Q: What does PBE+D3(BJ) give for a sheet of TaWS4 (space group Cm) (3 layers)?
A: The energy of cleavage is 0.62 J m-2.

Task: estimate the WC result for a (100)-oriented MnVO4 surface (space group Pmn21) (4.3 Å film).
Answer: ionization energy 5.94 eV

Task: estimate the optB88-vdW result for HfNBr (space group Pmmn).
Answer: theoretical Eg 2.06 eV

Task: estimate the PET-MAD-S 1.6 (machine-learned potential) result for Sn2Si4C5Ge (space group Pm).
Answer: heat of formation 0.26 eV/atom

Task: estimate the HSE06@PBE result for an atomically thin sheet of PtSeTe.
Answer: theoretical Eg 1.41 eV

Task: estimate the SCAN result for a neutral v_O center (4-fold site) in post-perovskite CaIrO3 (30-atom cell) (remark: doubtful).
Answer: total magnetization of the cell 5.528 μ_B

Task: estimate the PBE+D3(BJ) result for an atomically thin sheet of VSnS4 (space group P2/m) (2 layers).
Answer: net magnetization 0.12 μB per atom

Q: What does r2SCAN give for a neutral v_Ru center in hcp Ru (36-atom cell)?
A: The density of electronic states g(E) within roughly 0.4 eV on either side of the Fermi level is 0.800 states/eV per atom.

Task: estimate the PET-MAD-S 1.6 (machine-learned potential) result for a neutral P-on-Al antisite in AlP (space group Imm2) (under +0.8% of biaxial strain in the (110) plane, 32-atom cell, Al-rich).
Answer: ΔEf 4.43 eV

Q: What does r2SCAN give for Sc2AlGa3As6 (space group P31m) (remark: doubtful)?
A: The hole effective mass (harmonic mean over directions) is 0.258 mₑ.

Q: What does HSE06@PBE give for LiF (space group Fm-3m)?
A: The theoretical maximum bandgap in the neighbourhood of the Fermi energy is 11.05 eV and the theoretical highest occupied to lowest unoccupied eigenvalue gap is 11.05 eV.
When it is measured, the band gap is 14.0 eV (rock-salt, approximate).

Q: What does MACE-MPA-0 (machine-learned potential) give for ScBi2AlO6 (space group R3)?
A: The heat of formation is -2.24 eV/atom.

Q: What does AM05 give for ordered W0.5Mo0.5Si2 (space group Cmmm) (remark: doubtful: it includes the strain energy of another functional's geometry)?
A: The heat of formation is -0.57 eV/atom.

Task: estimate the PBEsol result for a (001)-oriented Ti2WSi6 surface (space group C222) (12.9 Å film).
Answer: E_surf 2.20 J m-2

Q: What does optB88-vdW give for a slab cut parallel to the (0001) plane of CoNi2 (about 12 Å thick ({111} on the underlying cubic axes), with Pt for the outermost Ni)?
A: The density of electronic states g(E) within roughly 0.2 eV on either side of the Fermi level is 1.129 states/eV per atom, the spin polarisation near the Fermi level is -69.99 % and the largest atomic spin magnetic moment is 1.751 μ_B.

Task: estimate the HSE06@PBE result for a (11-20)-oriented ordered Ge0.75Si0.25 surface (space group R3m) (9.9 Å film, hydrogen-capped).
Answer: electron affinity (EA) 3.13 eV